Simulation summary

At the r²SCAN+SOC level, a neutral missing S atom (site 5 of 7) in Mg3Pb5S7Se (Cm) (relative to the pure elements, supercell of 48 atoms) (remark: doubtful: it includes the strain energy of another functional's geometry) shows a defect formation energy of 3.4 eV.